DFT results

Task: estimate the r2SCAN meta-GGA result for Mg₂Ca₄Sr₅ in Pbam.
Answer: formation energy from the elements 0.00 eV atom⁻¹

Task: estimate the r2SCAN meta-GGA result for Ga₂Sr₃Ge₃ in Cmcm.
Answer: imaginary dielectric function ε2 (interband only) at 3 eV 20 and imaginary dielectric function ε2 (interband only) at 5 eV 6.2

Task: estimate the r2SCAN meta-GGA result for Au₂Ca₈N₃ in C2/m.
Answer: rigidity modulus 14.4 GPa, tensile modulus 39.3 GPa, Poisson coefficient 0.36, calculated density 4.01 g/cm³, bulk modulus 47.0 GPa and universal anisotropy factor AU 8.8

Task: estimate the r2SCAN meta-GGA result for actinium dihydride in Fm3̄m.
Answer: unscreened intraband plasma energy 4.07 eV, lowest plasmon excitation energy 1.44 eV, interband transition threshold 1.94 eV, width of the transparency window above the plasmon 0.51 eV, solar absorptance of an opaque sample 54 % and visible transmittance T_vis at a film thickness of 10 nm 38 %

Q: What does r²SCAN+rVV10 give for NbCs₂Cl₄F₂ in I4/mmm?
A: The formation energy from the elements is -2.49 eV atom⁻¹.

Q: What does r2SCAN meta-GGA give for Na₂KBN₂ in I4/mmm?
A: The electron effective mass mn* (density of states) is 0.45 m_e, the NC (300 K) is 7.5e+18 per cm³, the energy separation to the next conduction band is 2.30 eV, the hole eff. mass is 2.7 m_e, the hole density-of-states effective mass is 9.0 m_e and the valence-band effective DOS at 300 K is 6.7e+20 per cm³.

Task: estimate the r2SCAN meta-GGA result for BaCuCmO₂(BO₃) in P4bm.
Answer: formation energy from the elements -2.66 eV atom⁻¹

Task: estimate the r2SCAN meta-GGA result for aluminum antimonate in I4₁md.
Answer: mh (∥ ab) 1.3 m_e and effective mass of holes in the c direction 1.9 m_e

Task: estimate the r2SCAN meta-GGA result for Eu3RuO7 in Cmcm.
Answer: rigidity modulus 74.5 GPa, tensile modulus 189 GPa, Poisson coefficient 0.27, calculated density 7.64 g/cm³, bulk modulus 130 GPa and universal anisotropy factor AU 0.34

Task: estimate the r2SCAN meta-GGA result for Rh₁₂RuMn₃ in P4/mmm.
Answer: formation energy from the elements -0.16 eV atom⁻¹

Q: What does r2SCAN meta-GGA give for G-phase Fe₁₆Nb₆Si₇?
A: The magnetization M is 0.00 μ_B/atom.

Task: estimate the r2SCAN meta-GGA result for CuNiSr₂N in P4/mmm.
Answer: avg. Im ε_inter for λ from 800 to 2500 nm 14

Task: estimate the r2SCAN meta-GGA result for HgNaRbF₆ in P312.
Answer: electron effective mass 18.00 m_e

Q: What does r2SCAN meta-GGA give for Mn₅Si in C2/m?
A: The average volume of manganese atoms by Bader partitioning is 12.0 Å^3 and the average volume of silicon atoms by Bader partitioning is 15.2 Å^3.

Task: estimate the r2SCAN meta-GGA result for NbHf₃C₂N₂ in R3̄m.
Answer: hafnium 5d density of states at the Fermi energy per eV per hafnium atom 0.36, niobium 4d density of states at the Fermi energy per eV per niobium atom 0.55, carbon 2p density of states at the Fermi energy per eV per carbon atom 0.14 and nitrogen 2p density of states at the Fermi energy per eV per nitrogen atom 0.11

Task: estimate the r²SCAN+rVV10 result for Bi₂Ba₃ in I4̄2d.
Answer: electron effective mass 0.23 m_e